When KHg2MnBr8 [P-1] is calculated with r2SCAN+U+rVV10 shifted to the HSE06 gap, the calculated onset above band gap is 0.24 eV, the onset of direct absorption at 10 per μm is 1.96 eV, the direct absorption at 589 nm is 13 per μm and the efficiency of an ideal solar cell 0.5 μm thick by direct absorption is 25.6 %.
When Mn5Co6Si [Immm] is calculated with r²SCAN, the magnetisation is 1.81 T and the spin polarisation at Fermi level is 100 %.
When EuPt4B [P6/mmm] is calculated with r²SCAN, the states at Fermi level with spin-orbit coupling is 0.98 per eV per atom.
We ran r²SCAN on Ba2Au3Ga [Pmm2] and found that its calculated band gap with spin-orbit coupling is 0.00 eV.
When SrAg3F6 [Cmmm] is calculated with r2SCAN shifted to the HSE06 gap, the refractive index at 589 nm (along a) is 1.28, the refractive index at 589 nm (along b) is 1.88 and the refractive index at 589 nm (along c) is 1.12.
We ran r2SCAN+rVV10 on cubic CsSnBr3 [Pm-3m] and found that its field gradient Vzz (Cs) is 0.00 ×10²¹ V/m², its field gradient Vzz (Sn) is 0.00 ×10²¹ V/m², its field gradient Vzz (Br) is 22.9 ×10²¹ V/m², its field gradient's asymmetry (Br) is 0.00, its quadrupole coupling size (Br) is 171 MHz and its highest NQR line (Br) is 85.4 MHz.
When Sr2DyPuO6 [P21/c] is calculated with r2SCAN+U, the sizes of spin moments without 4f moments (with spin-orbit coupling, Pu) is 2.67 μB.
We ran r2SCAN+U on AuCrO4 [P21/m] and found that its formation energy is -1.05 eV/atom.